Simulation summary

Formula & Space group & Method & Remark & Formation energy [eV/atom] \\
\hline
LuScTe3 & #36 & HSE06+D3(BJ) & - & -1.46 \\
GaInSSe2 & #9 & r²SCAN+SOC & doubtful: it includes the strain energy of another functional's geometry & -0.72 \\
Al4GaRhSc & #123 & OFR2 & - & -0.64 \\
AuAgRb2Se2 & #187 & PET-MAD-S 1.6+D3(BJ) (machine-learned potential) & - & -0.78 \\
GaY2Si2 & #127 & PET-OMat-S (machine-learned potential) & - & -0.72 \\
Ba3SrAsSbBr2 & Pm & DFT (r2SCAN) & - & -1.86 \\
HfTa3Nb2C6 & P3m1 & AM05 & - & -0.71 \\
Au4RbKCs2Se4 & #44 & mBEEF & - & -0.91 \\
SnZrSe3Te & #156 & SCAN & doubtful: it includes the strain energy of another functional's geometry & -0.83 \\
Pt5Rh & #12 & DFT (PBEsol) & - & 0.00 \\
CaPN & #11 & PET-OMAD-S (machine-learned potential) & - & -0.97 \\
Cu2SiS2Se & Imm2 & rev-vdW-DF2 & doubtful: it includes the strain energy of another functional's geometry & -0.46 \\
MgZn4S5 & I-4m2 & DFT (PBEsol) & - & -0.94 \\
Zn2RbCsP2 & #164 & DFT (r2SCAN) & - & -0.54 \\
Pb3ZnS3Se & #160 & PET-MAD-S 1.6 (machine-learned potential) & - & -0.64 \\
ordered Mg0.75Hg0.25Se & #65 & hybrid DFT (HSE06) & - & -1.03 \\